Computed values

LaBi<sub>8</sub>Fe<sub>7</sub>B<sub>16</sub>O<sub>48</sub> [P-1, triclinic] / r²SCAN+U / elastic shear modulus: 60 GPa / modulus of elasticity: 156 GPa
KTi2Ta4Bi2 [I4/mmm] / r²SCAN / elastic shear modulus: 36 GPa / modulus of elasticity: 93 GPa
enargite-type Cu<sub>3</sub>SbS<sub>4</sub> / r²SCAN / elastic shear modulus: 31 GPa / modulus of elasticity: 83 GPa
InSbSe [P3m1] / r²SCAN+rVV10 / elastic shear modulus: 14 GPa / modulus of elasticity: 35 GPa
V<sub>4</sub>Sc<sub>11</sub>O<sub>25</sub> [P1, triclinic] / r²SCAN+U / elastic shear modulus: 82 GPa / modulus of elasticity: 215 GPa
Zr<sub>2</sub>Ge<sub>3</sub> [Pmmn, orthorhombic] / r²SCAN / elastic shear modulus: 74 GPa / modulus of elasticity: 185 GPa
La<sub>3</sub>Si<sub>2</sub> [R-3, rhombohedral] / r²SCAN / elastic shear modulus: 25 GPa / modulus of elasticity: 63 GPa
Zr<sub>4</sub>GaN<sub>4</sub> [Cmcm, orthorhombic] / r²SCAN / elastic shear modulus: 115 GPa / modulus of elasticity: 288 GPa